| formula | system | functional | remark | d_NN of Ag [angstrom] |
|---|---|---|---|---|
| one extra Ag atom in amorphous SiC:H containing 42% H | defect charge 0, energetically preferred site of each cell, arithmetic mean over cells | r2SCAN | this method missed its lab check; the glass is a bond-switching model | 2.00 |
| Ag_i in amorphous GeSe | defect charge +1, energetically preferred site of each cell, arithmetic mean over cells | r2SCAN | this method missed its lab check; a learned potential made the glass | 2.58 |